Calculated properties

We ran r²SCAN (VASP, free layers: 2, layers: 4) on O-covered Sc(0001) under a strain of -4.8% and found that its ΔE_ads(O, θ = 1/4 ML) is -6.46 eV, its work function change at 1/4 ML is -0.06 eV and its out-of-plane O vibration frequency at 1/4 monolayer is 353 cm-1.

When O-covered Pb(111) under a strain of +4% is calculated with the mean of r²SCAN and BEEF-vdW (remark: the structure didn't stay intact), the ΔE_ads(O, θ = 1/4 ML) is -1.48 eV, the differential adsorption energy of oxygen on going from 1/4 to 1/2 monolayer is -1.24 eV, the oxygen adsorption energy for the coverage step from 1/2 to 1 ML is -1.65 eV, the work function change at 1/4 ML is -0.17 eV and the ΔE_swap of the top two layers with O adsorbed is 0.00 eV/atom.

We ran the mean of r²SCAN and BEEF-vdW on O_ads on Pt(111) covered with one monolayer of Mo (strain = +3%) and found that its ΔE_ads(O, θ = 1/4 ML) is -4.50 eV, its differential adsorption energy of oxygen on going from 1/4 to 1/2 monolayer is -4.39 eV, its oxygen adsorption energy for the coverage step from 1/2 to 1 ML is -3.91 eV, its work function change at 1/4 ML is -0.20 eV, its out-of-plane O vibration frequency at 1/4 monolayer is 488 cm-1 and its ΔE_swap of the top two layers with O adsorbed is 0.82 eV/atom.

When oxygen on Ag(111) at +6.5% strain is calculated with the mean of r²SCAN and BEEF-vdW, the ΔE_ads(O, θ = 1/4 ML) is -0.73 eV, the work function change at 1/4 ML is 1 eV and the ΔE_swap of the top two layers with O adsorbed is 0.00 eV/atom.

When oxygen on a monolayer of Cu on Ru(0001) is calculated with BEEF-vdW (Quantum ESPRESSO), the ΔE_ads(O, θ = 1/4 ML) is -1.70 eV, the differential adsorption energy of oxygen on going from 1/4 to 1/2 monolayer is -0.629 eV and the work function change at 1/4 ML is 1.06 eV.

We ran r²SCAN (our DFT code) on O-covered W(110) under a strain of +2% and found that its ΔE_ads(O, θ = 1/4 ML) is -4.44 eV, its differential adsorption energy of oxygen on going from 1/4 to 1/2 monolayer is -4.38 eV, its oxygen adsorption energy for the coverage step from 1/2 to 1 ML is -3.79 eV, its work function change at 1/4 ML is -0.035 eV and its out-of-plane O vibration frequency at 1/4 monolayer is 505 cm-1.

We ran PET-MAD (a learned potential) on oxygen adsorbed on a Re bilayer on W(110) and found that its ΔE_ads(O, θ = 1/4 ML) is -4.86 eV, its differential adsorption energy of oxygen on going from 1/4 to 1/2 monolayer is -4.52 eV, its oxygen adsorption energy for the coverage step from 1/2 to 1 ML is -3.77 eV and its out-of-plane O vibration frequency at 1/4 monolayer is 524 cm-1.

When O-covered Pd(111) under a strain of -3% is calculated with r²SCAN (our DFT code, four layers), the ΔE_ads(O, θ = 1/4 ML) is -1.33 eV, the differential adsorption energy of oxygen on going from 1/4 to 1/2 monolayer is -0.45 eV, the oxygen adsorption energy for the coverage step from 1/2 to 1 ML is 1.04 eV, the work function change at 1/4 ML is 0.52 eV and the out-of-plane O vibration frequency at 1/4 monolayer is 494 cm-1.

When oxygen on a monolayer of Ir on Pt on Pd(111) is calculated with the mean of r²SCAN and BEEF-vdW, the ΔE_ads(O, θ = 1/4 ML) is -2.16 eV, the differential adsorption energy of oxygen on going from 1/4 to 1/2 monolayer is -1.66 eV, the oxygen adsorption energy for the coverage step from 1/2 to 1 ML is -0.799 eV, the work function change at 1/4 ML is 0.12 eV and the ΔE_swap of the top two layers with O adsorbed is 0.25 eV/atom.

When atomic oxygen on the Pt monolayer supported on Re/Ta(110) is calculated with PET-MAD (a learned potential), the ΔE_ads(O, θ = 1/4 ML) is -1.93 eV, the differential adsorption energy of oxygen on going from 1/4 to 1/2 monolayer is -1.13 eV, the oxygen adsorption energy for the coverage step from 1/2 to 1 ML is -0.215 eV and the out-of-plane O vibration frequency at 1/4 monolayer is 399 cm-1.

When O-covered Lu(0001) under a strain of +3% is calculated with r²SCAN (VASP, four layers), the ΔE_ads(O, θ = 1/4 ML) is -6.76 eV, the differential adsorption energy of oxygen on going from 1/4 to 1/2 monolayer is -6.58 eV, the oxygen adsorption energy for the coverage step from 1/2 to 1 ML is -6.42 eV and the work function change at 1/4 ML is 0.00 eV.

We ran PET-MAD (a learned potential) on oxygen on two atomic layers of lead supported on the (0001) face of scandium (strain +10.5%) and found that its ΔE_ads(O, θ = 1/4 ML) is -2.73 eV, its differential adsorption energy of oxygen on going from 1/4 to 1/2 monolayer is -2.84 eV, its oxygen adsorption energy for the coverage step from 1/2 to 1 ML is -2.35 eV and its out-of-plane O vibration frequency at 1/4 monolayer is 153 cm-1.

We ran PET-MAD (a learned potential) on oxygen on Os(0001) at -2% strain and found that its ΔE_ads(O, θ = 1/4 ML) is -3.26 eV, its differential adsorption energy of oxygen on going from 1/4 to 1/2 monolayer is -2.99 eV, its oxygen adsorption energy for the coverage step from 1/2 to 1 ML is -2.33 eV and its out-of-plane O vibration frequency at 1/4 monolayer is 533 cm-1.

We ran PET-MAD (a learned potential) on O/Re(1 ML)/Ir/Pd(111) (ε = -4.9%) and found that its ΔE_ads(O, θ = 1/4 ML) is -3.74 eV, its differential adsorption energy of oxygen on going from 1/4 to 1/2 monolayer is -3.82 eV, its oxygen adsorption energy for the coverage step from 1/2 to 1 ML is -3.48 eV and its out-of-plane O vibration frequency at 1/4 monolayer is 555 cm-1.

When O/Cu(1 ML)/Rh/Ru(0001) (ε = +3%) is calculated with the mean of r²SCAN and BEEF-vdW, the ΔE_ads(O, θ = 1/4 ML) is -1.84 eV, the differential adsorption energy of oxygen on going from 1/4 to 1/2 monolayer is -0.962 eV, the oxygen adsorption energy for the coverage step from 1/2 to 1 ML is 0.333 eV and the ΔE_swap of the top two layers with O adsorbed is 0.26 eV/atom.

When O-covered Pt(111) under a strain of -0.5% is calculated with the mean of r²SCAN and BEEF-vdW, the ΔE_ads(O, θ = 1/4 ML) is -1.01 eV, the differential adsorption energy of oxygen on going from 1/4 to 1/2 monolayer is -0.452 eV, the oxygen adsorption energy for the coverage step from 1/2 to 1 ML is 0.696 eV, the work function change at 1/4 ML is 0.11 eV, the out-of-plane O vibration frequency at 1/4 monolayer is 464 cm-1 and the ΔE_swap of the top two layers with O adsorbed is 0.00 eV/atom.

We ran r²SCAN (VASP, four layers) on oxygen on Th(111) and found that its ΔE_ads(O, θ = 1/4 ML) is -5.56 eV, its work function change at 1/4 ML is -0.04 eV and its out-of-plane O vibration frequency at 1/4 monolayer is 363 cm-1.

We ran r²SCAN (our DFT code, four layers) on oxygen on a monolayer of Li on Au(111) at +2% strain and found that its ΔE_ads(O, θ = 1/4 ML) is -3.58 eV, its differential adsorption energy of oxygen on going from 1/4 to 1/2 monolayer is -2.17 eV, its oxygen adsorption energy for the coverage step from 1/2 to 1 ML is -1.31 eV, its work function change at 1/4 ML is 0.52 eV and its out-of-plane O vibration frequency at 1/4 monolayer is 321 cm-1.

We ran RPA (GPAW) on O on Ir(111) and found that its ΔE_ads(O, θ = 1/4 ML) is -1.63 eV, its differential adsorption energy of oxygen on going from 1/4 to 1/2 monolayer is -1.38 eV and its oxygen adsorption energy for the coverage step from 1/2 to 1 ML is -0.41 eV.

When oxygen on a monolayer of Re on Ru(0001) is calculated with r²SCAN (VASP, four layers), the ΔE_ads(O, θ = 1/4 ML) is -3.48 eV, the differential adsorption energy of oxygen on going from 1/4 to 1/2 monolayer is -3.37 eV, the oxygen adsorption energy for the coverage step from 1/2 to 1 ML is -3.06 eV, the work function change at 1/4 ML is -0.061 eV and the out-of-plane O vibration frequency at 1/4 monolayer is 561 cm-1.

When O on Ni(111) is calculated with RPA (GPAW), the ΔE_ads(O, θ = 1/4 ML) is -1.78 eV and the differential adsorption energy of oxygen on going from 1/4 to 1/2 monolayer is -0.892 eV.

We ran PET-MAD (a learned potential) on O_ads on Re(0001) covered with one monolayer of Al (strain = +6.5%) and found that its ΔE_ads(O, θ = 1/4 ML) is -5.58 eV, its differential adsorption energy of oxygen on going from 1/4 to 1/2 monolayer is -5.42 eV, its oxygen adsorption energy for the coverage step from 1/2 to 1 ML is -6.18 eV and its out-of-plane O vibration frequency at 1/4 monolayer is 281 cm-1.

When oxygen on a monolayer of Pt on Pt on Nb(110) at +2% strain is calculated with PET-MAD (a learned potential), the ΔE_ads(O, θ = 1/4 ML) is -2.84 eV, the differential adsorption energy of oxygen on going from 1/4 to 1/2 monolayer is -2.11 eV, the oxygen adsorption energy for the coverage step from 1/2 to 1 ML is -0.984 eV and the out-of-plane O vibration frequency at 1/4 monolayer is 350 cm-1.

When O_ads on Ni(111) covered with one monolayer of Co (strain = +3.6%) is calculated with r²SCAN (our DFT code, four layers), the ΔE_ads(O, θ = 1/4 ML) is -3.08 eV and the work function change at 1/4 ML is 0.32 eV.

When O_ads on Ir(111) covered with one monolayer of Re (strain = +2%) is calculated with PET-MAD (a learned potential), the ΔE_ads(O, θ = 1/4 ML) is -4.52 eV, the differential adsorption energy of oxygen on going from 1/4 to 1/2 monolayer is -4.42 eV, the oxygen adsorption energy for the coverage step from 1/2 to 1 ML is -3.88 eV and the out-of-plane O vibration frequency at 1/4 monolayer is 520 cm-1.

We ran the mean of r²SCAN and BEEF-vdW on oxygen on a monolayer of Hf on Sc(0001) and found that its ΔE_ads(O, θ = 1/4 ML) is -6.61 eV, its work function change at 1/4 ML is -0.19 eV, its out-of-plane O vibration frequency at 1/4 monolayer is 401 cm-1 and its ΔE_swap of the top two layers with O adsorbed is -0.48 eV/atom.

When oxygen on a monolayer of Al on Ag(111) at +3% strain is calculated with the mean of r²SCAN and BEEF-vdW, the ΔE_ads(O, θ = 1/4 ML) is -4.47 eV, the differential adsorption energy of oxygen on going from 1/4 to 1/2 monolayer is -4.52 eV, the oxygen adsorption energy for the coverage step from 1/2 to 1 ML is -5.52 eV, the work function change at 1/4 ML is -0.19 eV, the out-of-plane O vibration frequency at 1/4 monolayer is 318 cm-1 and the ΔE_swap of the top two layers with O adsorbed is 2.0 eV/atom.

When O_ads on Ag(111) covered with one monolayer of Pt (strain = -3%) is calculated with BEEF-vdW (Quantum ESPRESSO), the ΔE_ads(O, θ = 1/4 ML) is -1.11 eV, the differential adsorption energy of oxygen on going from 1/4 to 1/2 monolayer is -0.369 eV, the oxygen adsorption energy for the coverage step from 1/2 to 1 ML is 0.879 eV, the work function change at 1/4 ML is -0.12 eV and the out-of-plane O vibration frequency at 1/4 monolayer is 421 cm-1.

When O on Y(0001) is calculated with r²SCAN (our DFT code), the ΔE_ads(O, θ = 1/4 ML) is -6.61 eV, the differential adsorption energy of oxygen on going from 1/4 to 1/2 monolayer is -6.61 eV, the work function change at 1/4 ML is 0.16 eV and the out-of-plane O vibration frequency at 1/4 monolayer is 196 cm-1.

We ran BEEF-vdW (Quantum ESPRESSO) on O/Fe(1 ML)/Co(0001) and found that its ΔE_ads(O, θ = 1/4 ML) is -3.23 eV, its differential adsorption energy of oxygen on going from 1/4 to 1/2 monolayer is -2.18 eV, its oxygen adsorption energy for the coverage step from 1/2 to 1 ML is -1.41 eV, its work function change at 1/4 ML is 0.51 eV and its out-of-plane O vibration frequency at 1/4 monolayer is 508 cm-1.

When an oxygen adlayer on a Ni(111) slab at +7% strain with the second metal layer replaced by Cu is calculated with the mean of r²SCAN and BEEF-vdW, the ΔE_ads(O, θ = 1/4 ML) is -2.91 eV, the differential adsorption energy of oxygen on going from 1/4 to 1/2 monolayer is -2.16 eV, the oxygen adsorption energy for the coverage step from 1/2 to 1 ML is -0.69 eV, the work function change at 1/4 ML is 0.67 eV, the out-of-plane O vibration frequency at 1/4 monolayer is 425 cm-1 and the ΔE_swap of the top two layers with O adsorbed is 0.36 eV/atom.

When oxygen on a monolayer of Pt on Ir on Pt(111) at +2.5% strain is calculated with PET-MAD (a learned potential), the ΔE_ads(O, θ = 1/4 ML) is -2.22 eV, the differential adsorption energy of oxygen on going from 1/4 to 1/2 monolayer is -1.67 eV, the oxygen adsorption energy for the coverage step from 1/2 to 1 ML is -0.788 eV and the out-of-plane O vibration frequency at 1/4 monolayer is 424 cm-1.